Computed values

crystal, space group, system, functional, remark, result
Au2Se4SiSr, I222, -, PBEsol+D3, -, calculated band gap E_g 0.9 eV
Ca2Ir2In, -, "(100) film, about 10 Å thick (on the ordered crystal's own axes), with Sr for the outermost Ca", PBEsol, -, work function 2.6 eV
Br3Ca3Sb, Pm-3m, "neutral Sb on the Br site, supercell of 28 atoms", HISS, doubtful, calculated largest eigenvalue gap in the neighborhood of the Fermi level 1.073 eV
AgBa2Sn4Zn3, P-4m2, -, HSE12s, -, mean density of states in a window of roughly ±0.4 eV centred on E_F 0.289 states/eV per atom
IrNiCu2, P4mm, -, r2SCAN, -, mean density of states in a window of roughly ±0.2 eV centred on E_F 0.996 states/eV per atom; Fermi-surface average of v_F 2.874 10⁵ m/s
magnesium boronitride, P4/mmm, "(110) face, film thickness 8.7 Å", TPSS, -, calculated band gap E_g 0.7 eV
AlCl6Fr2K, Fm-3m, "(110) face, film thickness 15.0 Å", GAM, doubtful: it includes the strain energy of another functional's geometry, surface energy 0.2 J/m^2
BrF2Rb, R-3m, "Rb-site Cs, 25% Cs doping", revM11, -, calculated largest eigenvalue gap in the neighborhood of the Fermi level 9.982 eV; calculated energy separation between the highest filled and lowest empty states 9.982 eV
Rb2CN2, C2/m, "neutral Rb interstitial, 35-atom cell, from the pure elements", SOGGA11, doubtful: it includes the strain energy of another functional's geometry, energy of formation 6.1 eV
Mo3Nb2Si10, Fmmm, "(010) face, film thickness 8.0 Å", TM, -, mean density of states in a window of roughly ±0.2 eV centred on E_F 0.478 states/eV per atom
B4N3P, Amm2, -, HSE06, -, calculated largest eigenvalue gap in the neighborhood of the Fermi level 1.380 eV; calculated energy separation between the highest filled and lowest empty states 1.380 eV
Ag2Au5Cu, C2/m, "neutral Cu self-interstitial, supercell of 32 atoms", AM05, -, mean density of states in a window of roughly ±0.4 eV centred on E_F 0.298 states/eV per atom
C15 TaV2, -, "vanadium-site Zn, 1/16 substitution", BEEF-vdW, doubtful: it includes the strain energy of another functional's geometry, substitutional energy 0.1 eV
AlCa2Ga3Pt4, P-4m2, "neutral Ca self-interstitial, supercell of 30 atoms", r2SCAN+SOC, -, mean density of states in a window of roughly ±0.4 eV centred on E_F 0.375 states/eV per atom
CSiZr2, Pmn21, "(100) face, film thickness 4.8 Å", PBEsol, -, work function 3.5 eV
PbClBr, Pnma, "(110) surface, 5.9 Å film", r2SCAN, -, surface energy 0.2 J/m^2
Ca2Ga4InZn3, C222, "Ca-site Hf, 1/6 substitution", r2SCAN, -, substitutional energy 1.8 eV
LiZr3, I4/mmm, "Hf substituting for Li, 1 in 8", HSE06, -, substitutional energy -0.9 eV
ordered InP0.5As0.5, P4/mmm, "As-site Se, 1/8 substitution", HSE06, -, mean density of states in a window of roughly ±0.4 eV centred on E_F 0.362 states/eV per atom
HfZrGa6, P4/mmm, -, r2SCAN, -, mean density of states in a window of roughly ±0.4 eV centred on E_F 0.377 states/eV per atom
AgS2, Fmmm, "two-dimensional crystal, 1 layer thick", r2SCAN+D3(BJ), -, average nearest-neighbor distance ⟨d_NN⟩ 2.200 angstrom; thickness between the outermost atoms 3.460 angstrom; lattice parameter a 3.653 angstrom; lattice parameter b 10.64 angstrom
Mg2Pd4Sc3, P-3m1, "(0001) face, film thickness 8.7 Å", BEEF-vdW, -, work function 3.0 eV
Nb2Al3, C2/m, "(110) surface, 9.7 Å film", PBEsol, -, mean density of states in a window of roughly ±0.2 eV centred on E_F 0.625 states/eV per atom
MnRu4V5, P4/mmm, -, HSE12s, -, calculated band gap E_g 0.0 eV